{"compound": "Si(100)-(2×1), with one F on each dimer atom", "system": "Si atom (in H8NSi3; bonded to 2 H and N, and to F of the surface) of reacted trisilylamine (split into FH8NSi3 (with F from the slab, with no bond to the surface) and H (on Si)), coverage 0.85 per nm²", "method": "PBEsol ΔSCF on r²SCAN+rVV10 geometries", "remark": "its lab check passed, but had no case like this; other products may be lower", "Si 2p3/2 core-level binding energy (CLBE, from the surface's pre-adsorption vacuum level, aligned to one measured peak) [eV]": 107.53, "ΔBE(Si 2p3/2) vs. the substrate peak [eV]": 1.89}
{"compound": "(101) face of alpha-cristobalite (SiO2) bearing 4.9 NH2 groups per square nanometer", "system": "surface Si atom (bonded to 3 O, and to O of the adsorbate; 1.6 Å below the adsorbate-free surface's top heavy atom) beside reacted O3 (split into H2NO (with NH2 from the slab, with no bond to the surface) and O2 (on Si)), 0.61 nm⁻² coverage", "method": "r²SCAN ΔSCF on r²SCAN+rVV10 geometries", "remark": "its lab check passed, but had no case like this; one of several forms of this termination; the surface is metastable, as it has a lower form; other products may be lower", "Si 2p3/2 core-level binding energy (CLBE, from the surface's pre-adsorption vacuum level, aligned to one measured peak) [eV]": 107.09, "ΔBE(Si 2p3/2) vs. the substrate peak [eV]": 0.07, "initial-state contribution to the Si 2p3/2 core-level shift relative to the substrate peak [eV]": 0.15, "final-state (screening) contribution to the Si 2p3/2 binding energy shift from the substrate line [eV]": -0.08}
{"compound": "bare Si0.5Ge0.5(100), with buckled dimers (p(2×2))", "system": "surface Si atom (bonded to 2 Si and Ge, and to N of the adsorbate; 0.7 Å below the adsorbate-free surface's top heavy atom) beside intact adsorbed N2H4, coverage 0.82 per nm²", "method": "PBEsol ΔSCF on r²SCAN+rVV10 geometries", "remark": "one random arrangement of the alloy", "Si 2p3/2 core-level binding energy (CLBE, from the surface's pre-adsorption vacuum level, aligned to one measured peak) [eV]": 104.80, "ΔBE(Si 2p3/2) vs. the substrate peak [eV]": 0.51}
{"compound": "bare β-Si3N4(0001)", "system": "Si atom (in C8H19N2Si; bonded to H and 2 N, and to N of the surface) of reacted SiH2(NHtBu)2 (split into C8H19N2Si (on N and Si), H (on Si) and 2 × H (on N)), coverage 0.67 per nm²", "method": "HSE06 ΔSCF on r²SCAN+rVV10 geometries", "remark": "its lab check passed, but had no case like this; the surface is metastable, as it has a lower form; other products may be lower", "Si 2p3/2 core-level binding energy (CLBE, from the surface's pre-adsorption vacuum level, aligned to one measured peak) [eV]": 107.19, "ΔBE(Si 2p3/2) vs. the substrate peak [eV]": 0.38}